Simulation summary

| crystal | space group | case | method | result |
|---|---|---|---|---|
| Gd<sub>2</sub>ZnTiO<sub>6</sub> | #14 | at 300 K | DFT (r2SCAN) | 3rd-order/2nd-order force ratio in percent for thermal displacements with classical statistics 15; percentage contribution of four-phonon processes to the scattering of heat-carrying phonons 8; coherence contribution to lattice thermal conductivity in percent 14 |
| CaCd<sub>2</sub>Sb<sub>2</sub> | #164 | n-type carriers | HSE06 with spin–orbit coupling | S at carrier concentration 1e+18 cm⁻³ and T = 300 K -411 μV K⁻¹; S at carrier concentration 1e+19 cm⁻³ and T = 300 K -238 μV K⁻¹; S at carrier concentration 1e+20 cm⁻³ and T = 300 K -113 μV K⁻¹; S at carrier concentration 1e+21 cm⁻³ and T = 300 K -28 μV K⁻¹ |